Sc3PdGa3Ge2 (space group P-62m) by SevenNet-0 (machine-learned potential) -> minimum optical phonon frequency ω_min at the Γ point (imaginary modes negative) 77.54 1/cm
PbCdSe2 (lead cadmium selenide) (space group R-3m), [0001] axis strained uniaxially by +2% by PBEsol -> minimum optical phonon frequency ω_min at the Γ point (imaginary modes negative) 61.42 1/cm, directionally averaged lattice thermal conductivity κL at 300 K 1.315 W/(m·K), lattice thermal conductivity κ⊥ (normal to c) at 300 K 1.244 W/(m·K), c-axis phonon thermal conductivity κph at T = 300 K 1.456 W/(m·K), average lattice thermal conductivity of the isotopically pure crystal at 300 K 1.318 W/(m·K)
Cu3TaTe4 (space group P-43m) by PBEsol -> minimum optical phonon frequency ω_min at the Γ point (imaginary modes negative) 62.45 1/cm, directionally averaged lattice thermal conductivity κL at 300 K 4.770 W/(m·K), average lattice thermal conductivity of the isotopically pure crystal at 300 K 4.834 W/(m·K)
ordered Sr0.8Ba0.2S (space group I4/mmm) by PBEsol -> minimum optical phonon frequency ω_min at the Γ point (imaginary modes negative) 46.41 1/cm, ε∞ (isotropic average) 4.884, isotropically averaged refractive index n(λ → ∞) 2.210, Δn (ne − no) -0.002
RbAg3Se2 (rubidium silver selenide) (space group P-3m1) by PET-MAD-S 1.6 (machine-learned potential) -> minimum optical phonon frequency ω_min at the Γ point (imaginary modes negative) 42.40 1/cm
Si2N2O (space group Cmc21) by PBEsol -> minimum optical phonon frequency ω_min at the Γ point (imaginary modes negative) 175.2 1/cm, directionally averaged lattice thermal conductivity κL at 300 K 75.85 W/(m·K), average lattice thermal conductivity of the isotopically pure crystal at 300 K 77.01 W/(m·K)
WMoSiGe3 (space group Cm), [100] axis strained uniaxially by -1% by r2SCAN -> minimum optical phonon frequency ω_min at the Γ point (imaginary modes negative) 127.8 1/cm
NaGaAs (space group C2/m), -3% biaxial strain in the (001) plane by WC -> minimum optical phonon frequency ω_min at the Γ point (imaginary modes negative) 71.06 1/cm
AuCuGa2O4 (gold copper gallium oxide) (space group P-6m2), 4 GPa by r2SCAN -> minimum optical phonon frequency ω_min at the Γ point (imaginary modes negative) 47.50 1/cm
Mn3Pb intermetallic (space group Pm-3m) by HISS (remark: not the ground state) -> minimum optical phonon frequency ω_min at the Γ point (imaginary modes negative) 111.1 1/cm
BaAu2 (space group P6/mmm), on the lattice of BaCu2 by LDA -> minimum optical phonon frequency ω_min at the Γ point (imaginary modes negative) -72.26 1/cm
ordered Sn0.375Si0.125Ge0.5 (space group Amm2), +1% biaxial (100) strain at constant perpendicular cell length by r2SCAN -> minimum optical phonon frequency ω_min at the Γ point (imaginary modes negative) 47.41 1/cm
CdI2-type VI2, +3% uniaxial deformation along [1-100], cell otherwise fixed by r2SCAN+D3(BJ) -> minimum optical phonon frequency ω_min at the Γ point (imaginary modes negative) 87.01 1/cm
Ti2Ta2Ru intermetallic (space group I4/mmm), using the Ti2Mo2Ru cell parameters by PET-OMat-S (machine-learned potential) -> minimum optical phonon frequency ω_min at the Γ point (imaginary modes negative) 103.7 1/cm
MgCd3S2Se2 (space group R3m), 6 GPa by r2SCAN -> minimum optical phonon frequency ω_min at the Γ point (imaginary modes negative) 17.12 1/cm, ε∞ (isotropic average) 5.432, isotropically averaged refractive index n(λ → ∞) 2.331
ordered Al0.75In0.25As (space group P-43m), 6 GPa by PBEsol -> minimum optical phonon frequency ω_min at the Γ point (imaginary modes negative) 50.74 1/cm, ε∞ (isotropic average) 10.05, isotropically averaged refractive index n(λ → ∞) 3.170, Δn (ne − no) 0.000
P3S3O2 (space group I4/mmm) by rVV10 (remark: doubtful: differences from other cells or methods may come from unequal k-meshes, smearings or other settings) -> minimum optical phonon frequency ω_min at the Γ point (imaginary modes negative) -404.3 1/cm
Sr2Au intermetallic (space group Pnnm), +2.4% equibiaxial strain in (010) by PET-MAD-S 1.6 (machine-learned potential) -> minimum optical phonon frequency ω_min at the Γ point (imaginary modes negative) 32.76 1/cm
TiRhCu intermetallic (space group C2/c) by HISS -> minimum optical phonon frequency ω_min at the Γ point (imaginary modes negative) 67.68 1/cm
ScGe (scandium germanide) (space group Cmcm), shear strain of +4.5% between the [001] and [100] directions by HSE06 -> minimum optical phonon frequency ω_min at the Γ point (imaginary modes negative) 115.0 1/cm
BaCaPBr (space group R-3m) by PBEsol -> minimum optical phonon frequency ω_min at the Γ point (imaginary modes negative) 46.56 1/cm, ε∞ (isotropic average) 5.247, directionally averaged lattice thermal conductivity κL at 300 K 0.862 W/(m·K), lattice thermal conductivity κ⊥ (normal to c) at 300 K 0.954 W/(m·K), c-axis phonon thermal conductivity κph at T = 300 K 0.679 W/(m·K), average lattice thermal conductivity of the isotopically pure crystal at 300 K 0.865 W/(m·K)
InAlPSb (space group R3m), [1-100] axis strained uniaxially by -1.2% by MACE-MPA-0 (machine-learned potential) -> minimum optical phonon frequency ω_min at the Γ point (imaginary modes negative) 31.47 1/cm
In2Al4P3Bi3 (space group P3m1) by MACE-MPA-0 (machine-learned potential) (remark: doubtful: it relaxed to a cell whose proportions differ from the given one's by over 8%) -> minimum optical phonon frequency ω_min at the Γ point (imaginary modes negative) 18.15 1/cm
Al4AsSbBi2 (space group P2/m), 0.5 GPa by PET-MAD-S 1.6 (machine-learned potential) -> minimum optical phonon frequency ω_min at the Γ point (imaginary modes negative) 27.61 1/cm
Zn4AsPN6 (space group Cm), -1% equibiaxial strain in (010) by PBEsol -> minimum optical phonon frequency ω_min at the Γ point (imaginary modes negative) 124.3 1/cm, ε∞ (isotropic average) 5.827, isotropically averaged refractive index n(λ → ∞) 2.414
LiRh2NiC (lithium rhodium nickel carbide) (space group P4/mmm), using the MgRh2NiC cell parameters by PBEsol -> minimum optical phonon frequency ω_min at the Γ point (imaginary modes negative) 11.93 1/cm
Mg3ZnSe2Te2 (space group R3m) by r2SCAN -> minimum optical phonon frequency ω_min at the Γ point (imaginary modes negative) 35.25 1/cm
SrReF6 (strontium rhenium fluoride) (space group R-3) by r2SCAN -> minimum optical phonon frequency ω_min at the Γ point (imaginary modes negative) 21.04 1/cm
rock-salt MgO, shear strain of +1.5% between the [001] and [110] directions by r2SCAN -> minimum optical phonon frequency ω_min at the Γ point (imaginary modes negative) 398.1 1/cm, ε∞ (isotropic average) 2.998, isotropically averaged refractive index n(λ → ∞) 1.732 [expt.: unstrained MgO (Fm-3m): electronic permittivity = 3 (square of refractive index), refractive index = 1.74 (at 589 nm)]
BaMgO2 (barium magnesium oxide) (space group P4/nmm), 16 GPa by PBEsol -> minimum optical phonon frequency ω_min at the Γ point (imaginary modes negative) 94.74 1/cm
In4GaAsSb4 (space group R3m) by PET-OMat-S (machine-learned potential) -> minimum optical phonon frequency ω_min at the Γ point (imaginary modes negative) 21.47 1/cm
Sr3SiO5 (space group P-43m) by rigid-ion Morse (force field) -> minimum optical phonon frequency ω_min at the Γ point (imaginary modes negative) 77.35 1/cm